DFT results

* stannite-type Cu2CdSnTe4, [100] axis strained uniaxially by +0.75%: HSE06 volume 30.6 Å³/atom
* KTlI2 [R3m]: r²SCAN volume 44.7 Å³/atom
* RhTeS2 [C2/m], +0.8% (001) biaxial strain: PBEsol density of states within about 0.2 eV of the Fermi level 0.318 states/eV per atom, mean Fermi velocity 5.862 10⁵ m/s, energy relative to the unstrained cell 1.417 meV/atom, mean in-plane stress, positive in tension 1.339 GPa
* lithium gallium disulfide (LiGaS2) [I-42d]: PBEsol elastic Debye temperature 332.3 K